We ran PBE+D3 on CdAuP3 [C2/m] (remark: doubtful: it includes the strain energy of another functional's geometry) and found that its mixing energy relative to Au₂P₃ and Cd₂P₃ in the C2/m structure is -57.90 meV atom⁻¹.